First-principles data

Compound & Space group & Case & Theory & Remark & Result \\
\hline
NbWMo2C2 & P21 & neutral Mo-site vacancy (site 1 of 2), 24-atom cell & DFT (r2SCAN) & - & density of electronic states g(E) within roughly 0.4 eV on either side of the Fermi level 0.462 states/eV per atom \\
(0001) Ni3Sn-type UPt3 surface & - & 9.9 Å film & DFT (PBEsol) & - & avg. NN distance r_NN 2.819 angstrom; geometric slab thickness excluding atomic radii 7.381 angstrom; minimum distance between any two atoms 2.806 angstrom \\
Cu2Al5 & R-3m & Sn incorporated on the Al sublattice (next to 12 Al), 1 in 35 & DFT (PBEsol) & - & ΔE_sub 0.81 eV \\
AuAl & P4/nmm & - & r2SCAN+D4 & - & density of electronic states g(E) within roughly 0.2 eV on either side of the Fermi level 0.263 states/eV per atom; ⟨v_F⟩ 8.399 10⁵ m/s \\
SrRh2Sn2 & I4/mmm & - & r2SCAN+SOC & - & density of electronic states g(E) within roughly 0.2 eV on either side of the Fermi level 0.377 states/eV per atom \\
La3AuO6 & P2/m & - & DFT (PBEsol) & - & median photon energy hν for optical transitions 7.171 eV \\
In5GaP5Sb & Pmm2 & neutral In-site vacancy (site 2 of 5), 24-atom cell & DFT (r2SCAN) & - & average nearest-neighbor outward relaxation at the defect site -0.471 angstrom; maximum host-atom displacement Δr_max 0.658 angstrom \\
BaPdSiGe2 & I4mm & In substituting for Ge, 1 in 10 & DFT (r2SCAN) & - & ΔE_sub 0.16 eV \\
InGaSSe & Cm & two-dimensional crystal, 3 layers & HSE06@PBE & doubtful & VBM depth below vacuum 5.83 eV \\
YNb2Ru3 & P4/mmm & neutral Nb interstitial, 24-atom cell, from the pure elements & r2SCAN+D3(BJ) & - & defect formation enthalpy ΔH_f 5.77 eV \\
CoPS & P21/c & - & r2SCAN+rVV10 & - & volume 13.3 Å3/atom \\
CdIn2SeTe3 & P1 & neutral antisite In on the Se sublattice, 35-atom cell, from the pure elements & DFT (PBEsol) & - & defect formation enthalpy ΔH_f 2.21 eV \\